At the HSE06 level, Si on C's site next to Si on C's site in 4H-SiC (P63mc) (4H polytype, charge +1, spin 1/2, on the hexagonal site of C and the hexagonal site of C, about Cs symmetry) shows a total net spin on carbon atoms of 0.28 electrons and a total net spin on silicon atoms of 0.72 electrons. According to PBEsol on HSE06 geometries, a nearest-neighbor Ga_In–C_O pair in cubic In2O3 (charge +3, spin 1/2, on the In site with 6 O at a mean 2.19 Å, about C1 symmetry) (remark: probably depends on the cell's size) has a total net spin on carbon atoms of 0.02 electrons, a total net spin on gallium atoms of 0.02 electrons, a total net spin on indium atoms of 0.39 electrons and a total net spin on oxygen atoms of 0.58 electrons. According to PBEsol on HSE06 geometries, Cd_C in C (Fd-3m) (charge -1, spin 1/2, about C3v symmetry) (remark: a mean over unlike nuclei or directions) has a total net spin on carbon atoms of 0.88 electrons and a total net spin on cadmium atoms of 0.12 electrons. According to PBEsol on HSE06 geometries, a nearest-neighbor Sr_Hf–C_O pair in monoclinic HfO2 (charge -1, spin 1/2, on the O site with 3 Hf at a mean 2.08 Å, about C1 symmetry) has a total net spin on carbon atoms of 0.66 electrons, a total net spin on hafnium atoms of 0.10 electrons, a total net spin on oxygen atoms of 0.24 electrons and a total net spin on strontium atoms of 0.00 electrons.